formula & symmetry & functional & result \\
\hline
hexagonal BaNbS$_3$ & P6$_3$/mmc, #194 & r2SCAN meta-GGA & permittivity at 633 nm (ε1) 11; permittivity at 633 nm (ε2) 5.7 \\
monoclinic caesium hydrogen sulphate & - & r2SCAN meta-GGA & electron mass (at 6° from the normal to the ab plane) 0.48 m_e; electron mass (along b) 0.51 m_e; electron mass (at 6° from a) 0.52 m_e \\
monoclinic Mg$_8$PtAu$_2$ & C2/m, #12 & r2SCAN meta-GGA & states at the Fermi level 0.33 per eV per atom \\
BaSc4In5 & P4/mmm & r2SCAN meta-GGA & mean Bader charge (Ba) 1.01 e; mean Bader charge (Sc) 1.34 e; mean Bader charge (In) -1.27 e \\